Simulation summary

Within DFT (r2SCAN), GdAg₂In (space group P4/mmm, tetragonal) (P4/mmm ordering, 33% unlike pairs) (remark: doubtful: it includes the strain energy of another functional's geometry) is found to have an energy relative to the Fm-3m order of 196.4 meV/atom.